{"compound": "one Cl2 molecule on free-standing monolayer h-BN with a ten-atom hole (two fused rings) whose 8 rim atoms each carry one H", "system": "at the saddle point for crossing the sheet, with one of the relaxed defect's two inequivalent sides defined as upper", "method": "HSE06-D3(BJ) on r²SCAN+rVV10 geometries", "remark": "the molecule can also react with the sheet", "computed Eg at Γ (94-atom periodic sheet) [eV]": 2.86}